Formula; Space group; System; Method; Result
GaInZn4O7; P6_3/mmc, #194; under biaxial strain of -1.2% in the (11-20) plane; DFT (PBEsol); "energy relative to the unstrained cell 2.295 meV/atom; mean in-plane stress, positive in tension -2.572 GPa"
SnPbHgO2Cl2; Cm; -; DFT (PBEsol); "hole mass (harmonic mean over directions) 1.151 m_e; shear modulus (Hill average) 13.89 GPa; Young's modulus (Hill average) 35.87 GPa; highest zone-centre vibration of the computed cell 528.9 cm⁻¹; Poisson's ratio (Hill average) 0.291; longitudinal speed of sound in a polycrystal 2.587 km/s"